DFT results

According to r2SCAN+U, Na2NiPdF8 in Cmmm has a field gradient Vzz (Na) of 1.17 ×10²¹ V/m², a field gradient's asymmetry (Na) of 0.59, a quadrupole coupling size (Na) of 2.95 MHz, a highest NQR line (Na) of 1.56 MHz, a field gradient Vzz (Ni) of -14.8 ×10²¹ V/m² and a field gradient's asymmetry (Ni) of 0.05.
At the r2SCAN+rVV10 level, triclinic C22H13IO2 in No. 2 shows a field gradient Vzz (I) of 111 ×10²¹ V/m², a field gradient's asymmetry (I) of 0.10, a quadrupole coupling size (I) of 1846 MHz and a highest NQR line (I) of 553 MHz.